Calculations on interstitial B in monoclinic HfO2 (space group P21/c) (charge -2, spin 1/2, about C1 symmetry, nucleus: Hf with 7 O at 2.05 to 2.24 Å, 4.72 Å from the atom with the most spin) with HSE06 (remark: hardly checked against measurements for such a metal; this charge is never the stable one; the orbital term is left out, and may be large; the isotropic part lacks core polarization) yield a principal ¹⁷⁷Hf hyperfine value (smallest in size) of 18.3 MHz, a principal ¹⁷⁷Hf hyperfine value (middle in size) of 18.9 MHz and a principal ¹⁷⁷Hf hyperfine value (largest in size) of 22.6 MHz.
With r2SCAN, we obtain for N at the Σ3 (112)[11̄0] symmetric tilt grain boundary of bcc W (solute coverage of one atom per 0.74 nm²) (remark: only its sign was checked against measurements) a Rice-Wang change in the work of separation per solute atom (negative if embrittling) (solute at its most stable site on either fracture surface) of -1.21 eV and a change in the work of separation per area (solute at its most stable site on either fracture surface) of -0.26 J/m².
Calculations on a substitutional Ir impurity at the Si site in α-quartz SiO₂ (charge -3, spin 1, about C1 symmetry, nucleus: Si with 4 O at 1.56 to 1.65 Å, 3.36 Å from the atom with the most spin) with HSE06 (remark: the ground state is unsure; the isotropic part lacks core polarization) yield an isotropic ²⁹Si hyperfine coupling a of -5.05 MHz and an axial ²⁹Si hyperfine coupling b (A∥ = a + 2b) of -0.98 MHz.
Calculations on SiCl adlayer on the Si-terminated Mo₅Si₃ (110) facet (periodic surface cell of 1.01 square nanometres) with r2SCAN+rVV10//rev-vdW-DF2 (remark: not checked against measurements) yield a mean formation energy per adsorbate (1.0 per nm², against SiH4(g), HCl(g) and H2(g)) of -1.48 eV, a mean formation energy per adsorbate (2.0 per nm², against SiH4(g), HCl(g) and H2(g)) of -1.48 eV, a mean formation energy per adsorbate (3.0 per nm², against SiH4(g), HCl(g) and H2(g)) of -1.48 eV, a mean formation energy per adsorbate (4.0 per nm², against SiH4(g), HCl(g) and H2(g)) of -1.41 eV, a mean formation energy per adsorbate (6.0 per nm², against SiH4(g), HCl(g) and H2(g)) of -1.42 eV and a mean formation energy per adsorbate (7.0 per nm², against SiH4(g), HCl(g) and H2(g)) of -1.34 eV.
With DD-PBE0 on HSE06 geometries, we obtain for an indium–oxygen divacancy in Ga1 In1 O4 Zn1 (space group P2/m) (Ga and Zn ordered in rows, charge 0, spin 1/2, on the In site with 6 O at a mean 2.19 Å and the O site with 3 In and 1 Zn at a mean 2.12 Å, about Cs symmetry, nucleus: In with 6 O at 2.12 to 2.28 Å, 3.99 Å from the atom with the most spin, mean of 2 alike) (remark: the isotropic part lacks core polarization) an isotropic ¹¹⁵In hyperfine coupling a of -2.88 MHz and an axial ¹¹⁵In hyperfine coupling b (A∥ = a + 2b) of 0.25 MHz.
With HSE06, we obtain for Fe on Si's site in beta-Si3N4 (space group P63/m) (charge +1, spin 5/2, about Cs symmetry, nucleus: Si with 4 N at 1.72 to 1.74 Å, 3.1 Å from the atom with the most spin, mean of 2 alike) (remark: a state with opposed spins is lower; not HSE06's ground state) a net spin on the atom (in its Voronoi cell) of 0.014 electrons, a net s spin on the atom (in its PAW sphere) of 0.003 electrons, a net p spin on the atom (in its PAW sphere) of 0.007 electrons and a net d spin on the atom (in its PAW sphere) of 0.002 electrons.
Calculations on gaseous Mo(CO)3(NH3) (name: amminetricarbonylmolybdenum) with ωB97X-D3(BJ) yield a largest C-Mo-N angle of 168 degrees.
Calculations on the reaction PH3(g) → PH2* + H* (dissociative adsorption; PH2 goes to the Ga atom and H to the Ge atom) at the two atoms of one dimer (bare Ge and bare Ga) on clean Ge(001)-2×1 (2.56 nm² cell) with transition-state theory on RPBE//r2SCAN+rVV10 (remark: r2SCAN+rVV10 missed its lab check on barriers; the adsorbed state is at another site) yield a log10 of the rate constant of crossing the barrier in s⁻¹ (from the adsorbed state, 300 °C) of 3.7, a log10 of the rate constant of crossing the barrier in s⁻¹ (from the adsorbed state, 400 °C) of 5.0 and a log10 of the rate constant of crossing the barrier in s⁻¹ (from the adsorbed state, 500 °C) of 6.0.
Calculations on the MoO₂(C₂H₅)Cl···Al(C₂H₅)₂Cl product complex formed by gas-phase ligand exchange between MoO₂Cl₂ and Al(C₂H₅)₃ (spin multiplicity 1) with ωB97X-D3(BJ) yield a Mo-Cl distance (bond that the reaction breaks) of 2.71 Å, a Mo-Cl Mayer bond order (bond that the reaction breaks) of 0.49, a Al-C distance (bond that the reaction breaks) of 4.07 Å, a Al-C Mayer bond order (bond that the reaction breaks) of 0.00, a Mo-C distance (bond that the reaction forms) of 2.09 Å and a Mo-C Mayer bond order (bond that the reaction forms) of 1.08.
With r2SCAN, we obtain for an O atom (bonded to 1 In, 1 Ga and 2 Zn; 3.39 Å from the defect) at interstitial H (charge +1; as a hydroxyl; nearest metals Ga at 2.3 Å, Ga at 2.4 Å, Ga at 2.6 Å, Zn at 2.7 Å and In at 2.7 Å) in amorphous mixed oxide of indium, gallium and zinc in the atomic proportions 2:2:1 (remark: not checked against measurements; a learned potential made the glass; without the cell's charged background, about 0.2 eV higher per unit of positive charge; with the core hole its sign may differ) an initial-state O 1s binding-energy shift (relative to its element's mean in the defect-free film) of 0.29 eV and an initial-state O 1s binding-energy shift (relative to the same atom without the defect) of -0.03 eV.
Calculations on the gas-phase dissociation Zr(vinyl)(OMe)3⁻ → Zr(vinyl)(OMe)2⁻ (rearranged) + OCH3 with ωB97M-V//ωB97X-D3(BJ) (remark: not checked against measurements; a ground state's spin is unsure; the ion is at best metastable) yield a dissociation energy at 0 K of 4.41 eV.
Calculations on a surface Ni atom (bonded to 4 Si, and to Cl of the adsorbate; 0.2 Å above the adsorbate-free surface's top heavy atom) beside intact adsorbed SnCl4 on NiSi(010) (clean surface, Pnma indexing, b = shortest axis) (surface coverage 0.89 nm⁻²) with RPBE ΔSCF on r2SCAN+rVV10 geometries (remark: its lab check passed, but had no case like this; the thin slab distorts; the surface is metastable, as it has a lower form; partly dissociated, with a bond stretched by over 18%; at best metastable, as a reacted form is lower) yield a core-level Ni 2p3/2 binding-energy shift (relative to the substrate's own line) of -0.80 eV.
Calculations on a substitutional As impurity at the Mo site in 2H-MoSe₂ with r2SCAN+rVV10 with HSE06 band edges (remark: a charge may not be stable; a further charge may be stable; this method missed its lab check) yield a highest stable charge of 1 e.
Calculations on gaseous PtCl3 (name: platinum trichloride) with binary-encounter-Bethe (BEB) theory on Hartree-Fock orbitals with an ωB97M-V threshold (remark: not checked against measurements; Hartree-Fock's electronic state may differ from DFT's) yield a total electron-impact ionization cross section at 12 eV of 0.0766 Å², a total electron-impact ionization cross section at 15 eV of 1.31 Å², a total electron-impact ionization cross section at 20 eV of 4.41 Å², a total electron-impact ionization cross section at 30 eV of 8.84 Å², a total electron-impact ionization cross section at 50 eV of 12.6 Å² and a total electron-impact ionization cross section at 70 eV of 13.4 Å².
Calculations on a Cl atom (bonded to Al, and to Ru of the surface; one of 2 alike) of intact adsorbed AlCl3 on bare, unpassivated (110) RuAl (surface coverage 1.00 nm⁻²) with RPBE ΔSCF on r2SCAN+rVV10 geometries (remark: not checked against measurements; at best metastable, as a reacted form is lower) yield a core-level Cl 2p3/2 binding-energy shift (relative to Cl bonded to Al in gaseous AlCl3, after adding the adsorbate-free surface's work function) of -2.87 eV.
Calculations on an In atom (neighbours O at 2.07, 2.13, 2.13, 2.19 and 2.48 Å; nearest metal Ga at 3.09 Å; 4.04 Å from the defect) at an O vacancy holding two H (charge +1; as H2; the missing O was bonded to 1 In, 2 Ga and 1 Zn; nearest metals Ga at 2.1 Å, Ga at 2.3 Å, In at 2.4 Å, Zn at 2.8 Å and Ga at 3.4 Å) in amorphous mixed oxide of indium, gallium and zinc in the atomic proportions 2:3:1 with r2SCAN (remark: a learned potential made the glass; this form is never the stable one in HSE06) yield a net s spin on the atom (in its PAW sphere) of 0.003 electrons, a net p spin on the atom (in its PAW sphere) of 0.000 electrons and a net d spin on the atom (in its PAW sphere) of 0.000 electrons.
With a collision-limit estimate on PBE0-D3(BJ) with Lindemann falloff, we obtain for the gas-phase reaction RhCl(CO)2 → Rh(CO)2 + Cl (remark: not checked against measurements) a log10 of an upper bound on the rate constant in s⁻¹ (300 °C, in 100 Pa of N2) of -15.9.
Calculations on an isolated pair of neutral Ge and Ba atoms (lowest electronic state found, head-on collision, by centre-of-mass energy) with scalar-relativistic Hartree-Fock (remark: not checked against measurements) yield a distance of closest approach (at 1 eV) of 2.385 Å, a distance of closest approach (at 3 eV) of 2.176 Å, a distance of closest approach (at 10 eV) of 1.824 Å, a distance of closest approach (at 30 eV) of 1.521 Å, a distance of closest approach (at 100 eV) of 1.191 Å and a distance of closest approach (at 300 eV) of 0.917 Å.
With PBEsol + Landauer transport, we obtain for Mn substituting for Al at the Σ3 (111)[1-10] symmetric tilt grain boundary in CsCl-type NiAl (1.76 solute atoms per nm²) (remark: the same calculation in r2SCAN missed its lab check on pure metals' clean boundaries; what a magnetic solute adds depends strongly on the functional; may not be converged) a specific resistance added to the clean boundary's of 0.144 fΩ m², a specific resistance of 0.823 fΩ m², a mean electron reflection probability of 47.2 % and a Landauer conductance per area of 0.5728 ×10¹⁵ S/m².
With r2SCAN+rVV10, we obtain for a pseudomorphic Re overlayer on Au(110) (film thickness of 3 monolayers) a work function of 4.43 eV, a shortest distance from the first layer to substrate Au of 2.89 Å, a Bader charge per atom of the first layer of 0.35 e, a magnitude of the top layer's Hirshfeld spin moment per atom of 0.00 μB and a top layer's d-band centre relative to the Fermi level of -0.97 eV.
With r2SCAN-D4//ωB97X-D3(BJ), we obtain for gaseous Zn(NHMe)2 (name: bis(methylamido)zinc) (remark: not checked against measurements) a vertical ionization energy of 7.56 eV and an adiabatic ionization energy of 7.27 eV.
Calculations on the argon–indium neutral-atom pair in isolation (state: lowest found, energy reference: free atoms) with scalar-relativistic PBE0 (remark: not checked against measurements) yield an interaction energy (0.25 Å apart) of 9228.7 eV, an interaction energy (0.3 Å apart) of 6166.9 eV, an interaction energy (0.35 Å apart) of 4193.8 eV, an interaction energy (0.4 Å apart) of 2940.1 eV, an interaction energy (0.45 Å apart) of 2131.4 eV and an interaction energy (0.5 Å apart) of 1588.2 eV.
With RPBE//r2SCAN+rVV10, we obtain for the etch step (*Si)2(*SiH)SiF + HF(g) + HF(g) → (*Si)2SiF2 + *SiH2 + HF(g) (HF breaking the Si-Si dimer bond, with a second HF as the proton's relay) on Si(100)-(2×1), with one H on each dimer atom (1.18 nm² cell) (remark: not checked against measurements; other bonds change too; the product probably lies well above its usual form) a reaction energy (from the separated reactants to the separated products) of 0.88 eV.
With RPBE + harmonic transition-state theory on rescaled r2SCAN geometries and vibrations, we obtain for Bᵢ diffusion in Si1 Ti1 (space group Pnma) (along the [010] axis of most rapid transport, exposed to B₂H₆ and H₂ at 1 bar each, treated as a dilute solid solution with no compound precipitation) (remark: not checked against measurements) a log10 of the permeability in atoms/(m s) (100 °C) of -12.8 and a log10 of the permeability in atoms/(m s) (400 °C) of 5.0.